MoGeSi (I4mm), (110) surface, 4.6 Å film
functional: DFT (PBE)
work function φ: 4.23 eV

ordered Mg₀.₅Zn₀.₅SiP₂ (#4)
functional: DFT (PBE)
average electron effective mass: 0.30 m0

manganese (#225)
functional: DFT (PBE)
remark: doubtful
unit-cell edge length a: 3.503 Å
ρ_calc: 8.486 g/cm³
⟨dNN⟩: 2.477 Å
minimum interatomic distance: 2.477 Å
measured: Mn (α, complex cubic, I-43m): density 7.4 g/cm³

Sc₄YAlN₆ (#5), N-site C (site 1 of 3), dopant: C, 4.17%
functional: DFT (PBE)
unit-cell edge length a: 5.556 Å
unit cell dimension b: 9.633 Å
lattice parameter c: 5.554 Å
average distance from the dopant site to its 6 nearest neighbors: 2.277 Å
volumetric strain based on volume per atom: 0.508 %